Calculated properties

crystal & symmetry & functional & remark & energy of formation [eV per atom] \\
\hline
NbZrTe$_4$ & C2/m & rev-vdW-DF2 & doubtful: it includes the strain energy of another functional's geometry & -0.62 \\